Computed values

| Formula | Case | Functional | Remark | Standard reduction potential vs SHE [V] |
|---|---|---|---|---|
| aqueous half-reaction [Sn(OH)4(H2O)2] + 2 H⁺ + 2 e⁻ ⇌ [Sn(OH)2(H2O)] + 3 H2O | - | LC-ωPBE-D3(BJ)/SMD//B3LYP-D4 with no outer waters | the same calculation in ωB97M-V/SMD missed its lab check; the method's mean absolute error on like measurements is 0.44 V | 0.24 |
| aqueous half-reaction [VO(OH)(H2O)4]⁺ + e⁻ ⇌ [V(OH)3(H2O)3] | - | ωB97M-V/SMD//B3LYP-D4 with no outer waters and a literature proton hydration energy | this method missed its lab check; the method's mean absolute error on like measurements is 0.49 V | 0.22 |
| aqueous half-reaction [Cu(CHN4)(H2O)4]⁺ + e⁻ ⇌ [Cu(CHN4)(H2O)2] + 2 H2O | ligand, in any protonation state: tetrazolate | ωB97M-V/SMD//B3LYP-D4 with no outer waters and a literature proton hydration energy | this method missed its lab check; the method's mean absolute error on like measurements is 0.49 V; a structure keeps a stray imaginary mode | 0.72 |
| aqueous half-reaction [Fe(C2H3N3)(H2O)5]³⁺ + e⁻ ⇌ [Fe(C2H3N3)(H2O)5]²⁺ | ligand, in any protonation state: 1,2,4-triazole | r²SCAN-D4/SMD//B3LYP-D4 with 12 explicit outer waters | the method's mean absolute error on like measurements is 0.30 V | 0.59 |
| aqueous half-reaction [VO(H2O)5]²⁺ + H⁺ + e⁻ ⇌ [V(OH)(H2O)5]²⁺ | - | PBE0-D3(BJ)/SMD//B3LYP-D4 with no outer waters | the same calculation in ωB97M-V/SMD missed its lab check; the method's mean absolute error on like measurements is 0.38 V | 0.61 |
| aqueous half-reaction [Ru(H2O)6]³⁺ + e⁻ ⇌ [Ru(H2O)6]²⁺ | - | ωB97M-V/C-PCM//B3LYP-D4 with no outer waters and a literature proton hydration energy | the same calculation in ωB97M-V/SMD missed its lab check | 1.85 |
| the aqueous half-reaction [Co(NH3)3(H2O)3]³⁺ + e⁻ ⇌ [Co(NH3)3(H2O)3]²⁺ | - | PBE0-D3(BJ)/SMD//B3LYP-D4 with 12 explicit outer waters | the method's mean absolute error on like measurements is 0.19 V; a species may have a lower form | 1.25 |
| aqueous half-reaction [Cu(NH3)4(H2O)2]²⁺ + e⁻ ⇌ [Cu(NH3)4]⁺ + 2 H2O | - | ωB97M-V/SMD//B3LYP-D4 with no outer waters and a literature proton hydration energy | this method missed its lab check; the method's mean absolute error on like measurements is 0.49 V | 0.18 |
| aqueous half-reaction [SnCl(H2O)5]³⁺ + 2 e⁻ ⇌ [SnCl(H2O)3]⁺ + 2 H2O | - | ωB97M-V/SMD//B3LYP-D4 with 12 explicit outer waters plus a DLPNO-CCSD(T) correction found without them | the method's mean absolute error on like measurements is 0.09 V | 0.25 |
| aqueous half-reaction [MoO2F4]²⁻ + e⁻ ⇌ [MoO2F4]³⁻ | - | LC-ωPBE-D3(BJ)/SMD//B3LYP-D4 with no outer waters and a literature proton hydration energy | the same calculation in ωB97M-V/SMD missed its lab check; the method's mean absolute error on like measurements is 0.44 V | -1.09 |
| the aqueous half-reaction [VO2(OH)2]⁻ + H2O + H⁺ + e⁻ ⇌ [VO(OH)3(H2O)]⁻ | - | ωB97M-V/SMD//B3LYP-D4 with 12 explicit outer waters | the method's mean absolute error on like measurements is 0.19 V | 0.64 |
| aqueous half-reaction [Cu(C3H4N2)(H2O)5]²⁺ + e⁻ ⇌ [Cu(C3H4N2)(H2O)3]⁺ + 2 H2O | ligand, in any protonation state: pyrazole | ωB97M-V/SMD//B3LYP-D4 with 12 explicit outer waters | the method's mean absolute error on like measurements is 0.19 V | 0.38 |
| aqueous half-reaction [Fe(C5H7O2)(H2O)4]²⁺ + e⁻ ⇌ [Fe(C5H7O2)(H2O)4]⁺ | ligand, in any protonation state: acetylacetonate | LC-ωPBE-D3(BJ)/SMD//B3LYP-D4 with no outer waters and a literature proton hydration energy | the same calculation in ωB97M-V/SMD missed its lab check; the method's mean absolute error on like measurements is 0.44 V | 1.23 |
| aqueous half-reaction [Co(C2H3O2)(H2O)5]²⁺ + e⁻ ⇌ [Co(C2H3O2)(H2O)5]⁺ | ligand, in any protonation state: acetate | LC-ωPBE-D3(BJ)/SMD//B3LYP-D4 with no outer waters and a literature proton hydration energy | the same calculation in ωB97M-V/SMD missed its lab check; the method's mean absolute error on like measurements is 0.44 V | 2.14 |
| aqueous half-reaction [VO2Cl(OH)]⁻ + H2O + e⁻ ⇌ [VOCl(OH)3]²⁻ | - | LC-ωPBE-D3(BJ)/SMD//B3LYP-D4 with no outer waters and a literature proton hydration energy | the same calculation in ωB97M-V/SMD missed its lab check; the method's mean absolute error on like measurements is 0.44 V | -0.24 |
| aqueous half-reaction [Ce(H2O)9]⁴⁺ + e⁻ ⇌ [Ce(H2O)8]³⁺ + H2O | - | ωB97M-V/C-PCM//B3LYP-D4 with no outer waters and a literature proton hydration energy | the same calculation in ωB97M-V/SMD missed its lab check | 3.53 |
| aqueous half-reaction [Cu(NH3)2(H2O)4]²⁺ + e⁻ ⇌ [Cu(NH3)2]⁺ + 4 H2O | - | r²SCAN-D4/SMD//B3LYP-D4 with no outer waters and a literature proton hydration energy | the same calculation in ωB97M-V/SMD missed its lab check; the method's mean absolute error on like measurements is 0.26 V | 0.47 |
| aqueous half-reaction [MoOCl2(OH)(H2O)2] + e⁻ ⇌ [MoCl2(OH)3(H2O)]⁻ | - | r²SCAN-D4/SMD//B3LYP-D4 with no outer waters and a literature proton hydration energy | the same calculation in ωB97M-V/SMD missed its lab check; the method's mean absolute error on like measurements is 0.26 V | -0.39 |
| aqueous half-reaction [AsO2(OH)2]⁻ + 2 H⁺ + 2 e⁻ ⇌ [AsO(OH)2]⁻ + H2O | - | r²SCAN-D4/SMD//B3LYP-D4 with 12 explicit outer waters | the method's mean absolute error on like measurements is 0.30 V | 0.21 |
| aqueous half-reaction [CuBr(H2O)4]⁺ + e⁻ ⇌ [CuBr(H2O)3] + H2O | - | ωB97M-V/C-PCM//B3LYP-D4 with no outer waters and a literature proton hydration energy | the same calculation in ωB97M-V/SMD missed its lab check | 1.00 |
| aqueous half-reaction [SnCl(OH)3(H2O)2] + 2 H⁺ + 2 e⁻ ⇌ [SnCl(OH)(H2O)2] + 2 H2O | - | PBE0-D3(BJ)/SMD//B3LYP-D4 with 12 explicit outer waters | the method's mean absolute error on like measurements is 0.19 V | 0.18 |
| aqueous half-reaction [MoOF3(H2O)2] + e⁻ ⇌ [MoF3(OH)2(H2O)]⁻ | - | ωB97M-V/SMD//B3LYP-D4 with 12 explicit outer waters | the method's mean absolute error on like measurements is 0.19 V | -0.48 |
| aqueous-phase redox equilibrium [SbF3(OH)3]⁻ + 2 e⁻ + 2 H⁺ ⇌ [SbF3(OH)]⁻ + 2 H2O | - | r²SCAN-D4/SMD//B3LYP-D4 with no outer waters | the same calculation in ωB97M-V/SMD missed its lab check; the method's mean absolute error on like measurements is 0.26 V | 0.43 |
| the aqueous half-reaction [Ru(C3H4N2)(H2O)5]³⁺ + e⁻ ⇌ [Ru(C3H4N2)(H2O)5]²⁺ | ligand, in any protonation state: imidazole | r²SCAN-D4/SMD//B3LYP-D4 with 12 explicit outer waters | the method's mean absolute error on like measurements is 0.30 V | -0.04 |
| aqueous half-reaction [CrO2F2] + 2 H2O + 3 H⁺ + 3 e⁻ ⇌ [CrF2(OH)(H2O)3] | - | LC-ωPBE-D3(BJ)/SMD//B3LYP-D4 with no outer waters | the same calculation in ωB97M-V/SMD missed its lab check; the method's mean absolute error on like measurements is 0.44 V | 1.60 |
| the aqueous half-reaction [Cu(C3H2O4)(H2O)3] + e⁻ ⇌ [Cu(C3H2O4)(H2O)2]⁻ + H2O | ligand, in any protonation state: malonate | ωB97M-V/SMD//B3LYP-D4 with no outer waters and a literature proton hydration energy | this method missed its lab check; the method's mean absolute error on like measurements is 0.49 V | 0.07 |
| aqueous half-reaction [MoO2F2(OH)]⁻ + H⁺ + e⁻ ⇌ [MoOF2(OH)2]⁻ | - | ωB97M-V/SMD//B3LYP-D4 with no outer waters | this method missed its lab check; the method's mean absolute error on like measurements is 0.49 V | 0.35 |
| aqueous half-reaction [MoF2(OH)3(H2O)]⁻ + H⁺ + e⁻ ⇌ [MoF2(OH)2(H2O)2]⁻ | - | PBE0-D3(BJ)/SMD//B3LYP-D4 with 12 explicit outer waters | the method's mean absolute error on like measurements is 0.19 V | -0.05 |
| aqueous half-reaction [Ge(OH)3(H2O)2]⁺ + 2 H⁺ + 2 e⁻ ⇌ [Ge(OH)(H2O)3]⁺ + H2O | - | PBE0-D3(BJ)/SMD//B3LYP-D4 with no outer waters | the same calculation in ωB97M-V/SMD missed its lab check; the method's mean absolute error on like measurements is 0.38 V | -0.11 |
| aqueous half-reaction [MoOF(OH)4]²⁻ + H⁺ + e⁻ ⇌ [MoF(OH)5]²⁻ | - | LC-ωPBE-D3(BJ)/SMD//B3LYP-D4 with no outer waters | the same calculation in ωB97M-V/SMD missed its lab check; the method's mean absolute error on like measurements is 0.44 V | -0.22 |
| the aqueous half-reaction [MoO3F(H2O)]⁻ + H2O + e⁻ ⇌ [MoOF(OH)4]²⁻ | - | ωB97M-V/C-PCM//B3LYP-D4 with no outer waters and a literature proton hydration energy | the same calculation in ωB97M-V/SMD missed its lab check | -0.87 |
| aqueous half-reaction [RuOF4(H2O)] + 2 H⁺ + 2 e⁻ ⇌ [RuF4(H2O)2] | - | ωB97M-V/SMD//B3LYP-D4 with no outer waters | this method missed its lab check; the method's mean absolute error on like measurements is 0.49 V | 2.03 |